DFT results

indium zinc oxide (amorphous, 1 In per 3 Zn), Zn atom (neighbours O at 1.96, 2.05 and 2.08 Å; H at 1.75 Å; nearest metal Zn at 2.86 Å; 1.75 Å from the defect) at an O vacancy holding two H (charge 0; as two H on metals; the missing O was bonded to 3 In and 1 Zn; nearest metals In at 1.7 Å, Zn at 2.3 Å, In at 2.4 Å, In at 2.7 Å and In at 3.6 Å) by HSE06 on r2SCAN geometries (remark: such values missed their lab check; a learned potential made the glass) → nuclear quadrupole coupling constant C_Q of ⁶⁷Zn -21.8 MHz, ηQ 0.26
amorphous In-Ga-Zn-O (In:Ga:Zn = 1:3:6), Zn atom (bonded to 4 O; 2.14 Å from the defect) at an O vacancy (charge 0; the missing O was bonded to 1 In, 1 Ga and 2 Zn; nearest metals In at 1.6 Å, Ga at 1.9 Å, Zn at 2.1 Å, Zn at 2.1 Å and Zn at 3.5 Å) by LAK on r2SCAN geometries (remark: such values missed their lab check; a learned potential made the glass) → nuclear quadrupole coupling constant C_Q of ⁶⁷Zn 43.8 MHz
indium zinc oxide (amorphous, 1 In per 2 Zn), Zn atom (bonded to 4 O; 3.80 Å from the defect) (the lower in coupling of 2 such) at an O vacancy holding one H (charge +1; as H on metal; the missing O was bonded to 2 In and 2 Zn; nearest metals Zn at 1.9 Å, In at 2.0 Å, Zn at 2.3 Å, In at 2.4 Å and Zn at 3.3 Å) by DFT (r2SCAN) (remark: such values missed their lab check; a learned potential made the glass) → nuclear quadrupole coupling constant C_Q of ⁶⁷Zn 25.2 MHz, ηQ 0.41
amorphous In-Ga-Zn-O (In:Ga:Zn = 1:1:2), Zn atom (bonded to 4 O; 2.09 Å from the defect) at an O vacancy (charge 0; the missing O was bonded to 1 Ga and 2 Zn; nearest metals Zn at 1.6 Å, Ga at 1.6 Å, Zn at 2.1 Å, Zn at 3.3 Å and Ga at 3.3 Å) by LAK on r2SCAN geometries (remark: such values missed their lab check; a learned potential made the glass; includes a lasting rearrangement of the glass) → nuclear quadrupole coupling constant C_Q of ⁶⁷Zn 26.1 MHz
gallium zinc oxide (amorphous, 1 Ga per 5 Zn), Zn atom (bonded to 3 O; to 4 O without the defect; 3.98 Å from the defect) at interstitial H (charge +1; as a hydroxyl; nearest metals Zn at 2.4 Å, Zn at 2.5 Å, Zn at 2.6 Å, Zn at 2.6 Å and Ga at 2.8 Å) by DFT (r2SCAN) (remark: such values missed their lab check; a learned potential made the glass) → nuclear quadrupole coupling constant C_Q of ⁶⁷Zn 48.3 MHz, ηQ 0.29
amorphous In-Ga-Zn-O (In:Ga:Zn = 5:1:3), Zn atom (bonded to 4 O; 3.00 Å from the defect) at an O vacancy (charge +2; the missing O was bonded to 2 In and 2 Zn; nearest metals In at 2.1 Å, Zn at 2.4 Å, In at 2.6 Å, Zn at 2.8 Å and Zn at 2.8 Å) by DFT (r2SCAN) (remark: such values missed their lab check; a learned potential made the glass; includes a lasting rearrangement of the glass) → nuclear quadrupole coupling constant C_Q of ⁶⁷Zn -20.7 MHz, ηQ 0.38
amorphous In-Ga-Zn oxide (In:Ga:Zn = 5:1:6), Zn atom (bonded to 4 O; 2.92 Å from the defect) at interstitial H (charge -1; as a hydroxyl; nearest metals Zn at 2.4 Å, In at 2.4 Å, Zn at 2.4 Å, In at 2.5 Å and Zn at 2.9 Å) by LAK on r2SCAN geometries (remark: such values missed their lab check; a learned potential made the glass; the structure isn't a minimum in HSE06; it may ionize in a larger cell; metals trap two of the electrons, and in HSE06 such forms are almost never as stable as charge +1) → nuclear quadrupole coupling constant C_Q of ⁶⁷Zn -16.3 MHz
gallium zinc oxide (amorphous, 2 Ga per 1 Zn), Zn atom (bonded to 4 O at 1.97 to 1.98 Å), quenched structure 8, no defects by DFT (r2SCAN) (remark: such values missed their lab check; a learned potential made the glass) → nuclear quadrupole coupling constant C_Q of ⁶⁷Zn -9.4 MHz, ηQ 0.61
amorphous In-Zn oxide (In:Zn = 1:5), Zn atom (bonded to 4 O; 3.12 Å from the defect) at an O vacancy holding one H (charge +1; as H on metal; the missing O was bonded to 4 Zn; nearest metals Zn at 1.9 Å, Zn at 2.0 Å, Zn at 2.1 Å, Zn at 3.1 Å and Zn at 3.1 Å) by LAK on r2SCAN geometries (remark: such values missed their lab check; a learned potential made the glass) → nuclear quadrupole coupling constant C_Q of ⁶⁷Zn 21.7 MHz
indium zinc oxide (amorphous, 2 In per 1 Zn), Zn atom (bonded to 5 O; to 4 O without the defect; 2.69 Å from the defect) at interstitial H (charge -1; as a hydroxyl; nearest metals Zn at 2.4 Å, Zn at 2.7 Å, Zn at 2.7 Å, In at 2.8 Å and In at 2.9 Å) by DFT (r2SCAN) (remark: such values missed their lab check; a learned potential made the glass; it may ionize in a larger cell; metals trap two of the electrons, and in HSE06 such forms are almost never as stable as charge +1; includes a lasting rearrangement of the glass) → nuclear quadrupole coupling constant C_Q of ⁶⁷Zn 9.0 MHz, ηQ 0.55
amorphous In-Ga-Zn-O (In:Ga:Zn = 2:3:1), Zn atom (bonded to 5 O; to 4 O without the defect; 3.53 Å from the defect) at interstitial H (charge +1; as a hydroxyl; nearest metals Ga at 2.4 Å, Ga at 2.5 Å, Ga at 2.6 Å, In at 2.8 Å and Zn at 2.8 Å) by LAK on r2SCAN geometries (remark: such values missed their lab check; a learned potential made the glass) → nuclear quadrupole coupling constant C_Q of ⁶⁷Zn 10.9 MHz
amorphous In-Ga-Zn-O (In:Ga:Zn = 2:1:3), Zn atom (bonded to 4 O; 3.92 Å from the defect) at interstitial H (charge +1; as a hydroxyl; nearest metals In at 2.5 Å, In at 2.6 Å, Ga at 2.6 Å, Zn at 2.7 Å and In at 2.7 Å) by DFT (r2SCAN) (remark: such values missed their lab check; a learned potential made the glass) → nuclear quadrupole coupling constant C_Q of ⁶⁷Zn 16.4 MHz, ηQ 0.37
indium zinc oxide (amorphous, 1 In per 1 Zn), Zn atom (bonded to 4 O; 2.67 Å from the defect) at interstitial H (charge -1; as H on metal; nearest metals Zn at 1.6 Å, In at 2.0 Å, Zn at 2.4 Å, Zn at 2.7 Å and Zn at 3.1 Å) by DFT (r2SCAN) (remark: such values missed their lab check; a learned potential made the glass; usually not the lowest form at this charge; includes a lasting rearrangement of the glass) → nuclear quadrupole coupling constant C_Q of ⁶⁷Zn 18.7 MHz, ηQ 0.69
gallium zinc oxide (amorphous, 1 Ga per 2 Zn), Zn atom (with a share of the trapped electrons; neighbours O at 1.96, 2.04 and 2.10 Å; nearest metal Ga at 2.44 Å; 3.69 Å from the defect) at interstitial H (charge -1; as a hydroxyl; nearest metals Ga at 2.4 Å, Zn at 2.5 Å, Zn at 2.5 Å, Zn at 2.7 Å and Zn at 2.7 Å) by LAK on r2SCAN geometries (remark: such values missed their lab check; a learned potential made the glass; metals trap two of the electrons, and in HSE06 such forms are almost never as stable as charge +1; includes a lasting rearrangement of the glass) → nuclear quadrupole coupling constant C_Q of ⁶⁷Zn -18.8 MHz, ηQ 0.18
indium zinc oxide (amorphous, 5 In per 1 Zn), Zn atom (bonded to 5 O; 3.78 Å from the defect) at an O vacancy (charge +2; the missing O was bonded to 2 In and 1 Zn; nearest metals Zn at 2.3 Å, In at 2.3 Å, In at 2.5 Å, Zn at 3.0 Å and Zn at 3.1 Å) by LAK on r2SCAN geometries (remark: such values missed their lab check; a learned potential made the glass) → nuclear quadrupole coupling constant C_Q of ⁶⁷Zn 20.7 MHz
amorphous In-Ga-Zn-O (In:Ga:Zn = 1:2:1), Zn atom (bonded to 4 O; 3.80 Å from the defect) at an O vacancy holding one H (charge -1; as H on metal; the missing O was bonded to 1 In, 1 Ga and 1 Zn; nearest metals Ga at 1.6 Å, Zn at 1.7 Å, In at 2.5 Å, Zn at 3.2 Å and Ga at 3.2 Å) by LAK on r2SCAN geometries (remark: such values missed their lab check; a learned potential made the glass; metals trap two of the electrons, and in HSE06 such forms are almost never as stable as charge +1; the sign means little, as η is near 1) → nuclear quadrupole coupling constant C_Q of ⁶⁷Zn 31.2 MHz
gallium zinc oxide (amorphous, 1 Ga per 1 Zn), Zn atom (bonded to 4 O; 3.96 Å from the defect) (the lower in coupling of 2 such) at an O vacancy holding one H (charge +1; as H on metal; the missing O was bonded to 3 Ga; nearest metals Ga at 1.9 Å, Ga at 2.4 Å, Ga at 2.8 Å, Zn at 2.9 Å and Zn at 3.4 Å) by HSE06 on r2SCAN geometries (remark: such values missed their lab check; a learned potential made the glass) → nuclear quadrupole coupling constant C_Q of ⁶⁷Zn -17.6 MHz